We ran r²SCAN+U on La11V4O26 [P1] (remark: the magnetic order is undecided) and found that its net magnetic moment μ is 0.0 μB/atom. We ran DFT (r2SCAN) on the (100) surface of Rb8KNa15Sb8Se32 [I-4] and found that its surface energy per unit area is 0.3 J/m². When Ga3 Nd1 (30-31) [P63/mmc] is calculated with DFT (r2SCAN), the vacuum work function is 3.6 eV. We ran RPA, on RPBE's structures on the (111) surface of ScIr7 [Fm-3m] and found that its E_ads^RPA(CO) is -1.80 eV. We ran learned potential, on a structure that it relaxed and DFT didn't on As1 Co1 Mn1 (210) [Pnma] (slab: large) and found that its ΔE_F* (MLFF energy and relaxation, not DFT-relaxed) is -0.651 eV. When orthorhombic Y2Mo3O12 (100) [Pbcn] is calculated with DFT (r2SCAN), the IP is 8.2 eV. When Pt5ZnAs [P4/mmm] is calculated with DFT (r2SCAN), the G is 73 GPa and the E-modulus is 196 GPa. We ran DFT (r2SCAN) on a neutral S vacancy in Ho2TeS2 [P-3m1] (remark: 4f moments left out) and found that its vacancy-induced change in total magnetic moment is 0.00 Bohr magnetons. When Cd1 Mg2 O6 W1 [P21] is calculated with DFT (r2SCAN), the volume per atom is 11 Å³/atom. When Ba4 Bi1 In1 O8 [Cmmm] is calculated with DFT-PBEsol, the average surface energy γ_avg of the Wulff particle is 0.72 J/m², the fractional area of the dominant set of symmetry-equivalent faces on the Wulff polyhedron is 32 %, the ECS flatness is 1.106, the elongation of the Wulff shape is 1.01, the degree of sphericity of the equilibrium crystal habit is 0.91 and the formation energy of a 5 nm nanoparticle is -2.111 eV/atom. We ran the study of doping limits (r²SCAN, against HSE06's band edges) on Al1 Lu1 O3 [Pnma] and found that its p-type pinning level E_pin − E_VBM is 0.77 eV and its upper limit of the Fermi level under n-type doping, measured down from the CBM is 2.09 eV. We ran the study of doping limits (r²SCAN, against HSE06's band edges) on ZnGaON [Pmc21] and found that its p-type pinning level E_pin − E_VBM is 2.06 eV and its upper limit of the Fermi level under n-type doping, measured down from the CBM is -0.32 eV.